formula & space group & case & theory & remark & substitutional energy [eV] \\
\hline
trigonal Hf3TiS4Se4 & P-3m1 & substitutional Br on the S site (Br_S) (site 2 of 2), 1 of 12 replaced & r2SCAN+rVV10 & - & 0.36 \\
hexagonal Mg15Sb & P-6m2 & substitutional Cu on the Mg site (Cu_Mg) (site 2 of 5), 1 of 45 replaced & PET-OMat-S (machine-learned potential) & - & 0.20 \\
SrMg2SnSi & I4mm & Ga substituting for Sn, 1 in 5 & AM05 & doubtful: it includes the strain energy of another functional's geometry & 0.08 \\
tetragonal Ba2LaAu & P4mm & substitutional Cd on the Au site (Cd_Au), 1 of 8 replaced & DFT (r2SCAN) & - & 1.05 \\
tetragonal MgZn4Te5 & I-4m2 & substitutional Ga on the Zn site (Ga_Zn) (site 1 of 2), 1 of 12 replaced & SevenNet-0 (machine-learned potential) & - & 0.32 \\
phosphorus (P) & - & substitutional Te atom (Te_P) in a sheet, 1 of 48 replaced & DFT (PBEsol) & - & 1.23 \\
triclinic MoVS3Se & P1 & substitutional Sb on the Mo site (Sb_Mo) (next to 4 S and 2 Se), 1 of 4 replaced & DFT (r2SCAN) & doubtful: it includes the strain energy of another functional's geometry & 4.50 \\
monoclinic InGaAlP3 & Pm & substitutional Si on the Ga site (Si_Ga) (site 1 of 2), 1 of 4 replaced & LAK & doubtful: it includes the strain energy of another functional's geometry & 2.02 \\